crystal	system	theory	remark	mean bond length of Nb [Å]	shortest bond of Nb [Å]	effective coordination number of Nb	largest displacement of Nb from its ideal site [Å]	largest displacement of O from its ideal site [Å]
(K,Nb)-substituted perovskite BaTiO3 with 4 K_Ba and 4 Nb_Ti in a 8-f.u. cell	one SQS, stress-free, space group Cc	r2SCAN+rVV10	not checked against measurements	1.987	1.876	5.8	0.13	0.08